DFT results

Crystal	Symmetry	Method	Result
Sc3RuRh2Ge3	Amm2	r2SCAN meta-GGA	electrons per atom (filled shells, Ge 4s) 1.4; band centre from the Fermi level (filled shells, Ge 4s) -9.29 eV; electrons per atom (filled shells, Ge 4p) 3.1; band centre from the Fermi level (filled shells, Ge 4p) -3.19 eV
Ba3Pd4Zn2	C2/m	r2SCAN meta-GGA	plasma frequency 3.42 eV; rms Fermi velocity 4.74 ×10⁵ m/s; resistivity times mean free path 21.4 ×10⁻¹⁶ Ω m²; lowest plasma frequency 2.45 eV; highest plasma frequency 4.17 eV; resistivity times mean free path along best axis 15.9 ×10⁻¹⁶ Ω m²
MgSnSb	P21/m	r²SCAN+rVV10	calculated band gap with spin-orbit coupling 0.00 eV
Cs3NaGe4	Cmcm	HSE06 hybrid DFT	calculated band gap 1.59 eV
Zr2Zn3In3	Pmmm	r2SCAN meta-GGA	shear modulus 62.8 GPa; Young's modulus 155 GPa; Poisson ratio 0.24; density 7.87 g/cm³; hydrostatic bulk modulus 98.2 GPa; universal anisotropy index 0.03
Sc2NbRu5B2	P4/mbm	r2SCAN meta-GGA	permittivity at 633 nm (ε1) 16; permittivity at 633 nm (ε2) 20
Ba7Mn8V2O10F23	Cmmm	r²SCAN+U	mean Bader basin volume (Ba) 23.1 Å³; mean Bader basin volume (Mn) 9.1 Å³; mean Bader basin volume (V) 7.5 Å³; mean Bader basin volume (O) 15.2 Å³; mean Bader basin volume (F) 14.2 Å³
Ca2AgSn3	Cm	r2SCAN meta-GGA	unscreened plasma energy of free electrons 3.65 eV; least unscreened plasma energy over polarisations 2.57 eV; lowest plasmon 12.20 eV; sunlight absorbed by an opaque piece 41 %; daylight through a 10 nm film 20 %; width of hyperbolic range 0.00 eV
C10H11BrO	P21	r²SCAN+rVV10	bulk modulus 11 GPa
C10H14O4Pd	P21/c	r²SCAN+rVV10	calculated least direct gap 2.55 eV
PuNi3-type GdFe3	-	r2SCAN meta-GGA	calculated band gap 0.00 eV
ScCrPd14	P4/mmm	r2SCAN meta-GGA	electrons per atom (filled shells, Sc 3d) 1.7; band centre from the Fermi level (filled shells, Sc 3d) -2.76 eV; electrons per atom (filled shells, Cr 3d) 4.8; band centre from the Fermi level (filled shells, Cr 3d) -1.78 eV; electrons per atom (filled shells, Pd 4d) 9.3; band centre from the Fermi level (filled shells, Pd 4d) -2.59 eV